Formula & Case & Theory & Remark & Quadrupole coupling C_Q of ¹⁷O [MHz] & Field-gradient asymmetry η \\
\hline
InGaZnO$_{4}$ in the amorphous phase & O atom (bonded to 2 Ga and 1 Zn; to 1 In, 1 Ga and 2 Zn without the defect; 3.77 Å from the defect) at interstitial H (charge +1; as a hydroxyl; nearest metals Ga at 2.3 Å, Zn at 2.6 Å, In at 2.8 Å, In at 2.9 Å and In at 3.0 Å) & r2SCAN & such values missed their lab check; a learned potential made the glass; includes a lasting rearrangement of the glass & -3.97 & 0.81 \\